Compound	System	Method	Remark	Result
bare Cu(111) surface	ordered monolayer of the alkyne C8H6 (R-C≡CH → RCC* + ½ H2, R = phenyl), Γ = 4.55 molecules nm⁻², 2/cell	BEEF-vdW on rev-vdW-DF2 geometries	not checked against measurements	energy change per molecule on reaction of the gas with the uncoated surface (negative if energy is released) -0.57 eV; work function of the unfunctionalized surface 4.99 eV
adsorbate-free Cu2O(111)	ordered monolayer of the carboxylic acid C9H18O2 (R-COOH → RCOO* + H*, R = octyl, H* on a surface anion), Γ = 3.23 molecules nm⁻², 1/cell	r2SCAN+rVV10 on rev-vdW-DF2 geometries	not checked against measurements; a non-stoichiometric surface may be more stable; protons moved, so the layer isn't quite the equation's product; includes a rearrangement of the surface	energy change per molecule on reaction of the gas with the uncoated surface (negative if energy is released) -2.17 eV
bare Co(0001) surface	ordered monolayer of the sulfonic acid C18H38O3S (R-SO3H → RSO3* + ½ H2, R = octadecyl), Γ = 4.76 molecules nm⁻², 1/cell	rev-vdW-DF2	not checked against measurements	energy change per molecule on reaction of the gas with the uncoated surface (negative if energy is released) -2.71 eV; ΔE_rxn per unit area (vs uncoated surface + gas, negative if exothermic) -12.9 eV/nm²; work function of the unfunctionalized surface 5.22 eV
unmodified HfO2(-111) in the monoclinic phase	ordered monolayer of the carboxylic acid C13H23F3O2 (R-COOH → RCOO* + H*, R = 12,12,12-trifluorododecyl, H* on a surface anion), Γ = 2.29 molecules nm⁻², 1/cell	BEEF-vdW on rev-vdW-DF2 geometries	not checked against measurements	energy change per molecule on reaction of the gas with the uncoated surface (negative if energy is released) -2.88 eV
bare W(110)	ordered monolayer of the phosphonic acid C4H11O3P (R-PO(OH)2 → RPO3H* + ½ H2, R = butyl), 4.04 molecules per nm², 2 per cell	r2SCAN+rVV10 on rev-vdW-DF2 geometries	not checked against measurements	energy change per molecule on reaction of the gas with the uncoated surface (negative if energy is released) -3.20 eV; work function of the unfunctionalized surface 5.02 eV
bare (0001) surface of α-Al2O3	ordered monolayer of the phosphonic acid C12H24F3O3P (R-PO(OH)2 → RPO3H* + H*, R = 12,12,12-trifluorododecyl, H* on a surface anion), Γ = 2.56 molecules nm⁻², 1/cell	BEEF-vdW on rev-vdW-DF2 geometries	not checked against measurements; protons moved, so the layer isn't quite the equation's product; includes a rearrangement of the surface	energy change per molecule on reaction of the gas with the uncoated surface (negative if energy is released) -4.80 eV
bare Ru(0001)	ordered monolayer of the phosphonic acid C12H24F3O3P (R-PO(OH)2 → RPO3H* + ½ H2, R = 12,12,12-trifluorododecyl), 3.97 molecules per nm², 1 per cell	optB88-vdW on rev-vdW-DF2 geometries	not checked against measurements	energy change per molecule on reaction of the gas with the uncoated surface (negative if energy is released) -3.53 eV
bare Mo(110) surface	ordered monolayer of the alkyne C12H5F17 (R-C≡CH → RCC* + ½ H2, R = 1H,1H,2H,2H-perfluorodecyl), Γ = 2.38 molecules nm⁻², 1/cell	BEEF-vdW on rev-vdW-DF2 geometries	not checked against measurements	energy change per molecule on reaction of the gas with the uncoated surface (negative if energy is released) -3.77 eV; work function of the unfunctionalized surface 4.79 eV